[TASK] near-interface Si vacancy in SiO₂/Si₀.₇₅Ge₀.₂₅(001) with the Si₀.₇₅Ge₀.₂₅ strained to match Si, 2.2 Å from interface 1 on the Si₀.₇₅Ge₀.₂₅ side, at a site with 1 Ge and 3 Si nearest neighbours (remark: one site in one model; shallow levels aren't counted; includes a wider rearrangement of the stack; the carrier is trapped on other atoms nearby; its rebonding leaves an atom further out short of a bond): stable charge with the Fermi level at the VBM of Si0.75Ge0.25 = 0.00 e, stable charge with the Fermi level at the CBM of Si0.75Ge0.25 = -1 e